Simulation summary

formula & space group & method & result \\
\hline
La2In2I (lanthanum indium iodide) & P63/mmc & r²SCAN+rVV10 & mean atomic volume 32 Å³ per atom \\
CuInGeSe4 & I-4 & r2SCAN & electron effective mass m* 0.15 m_e \\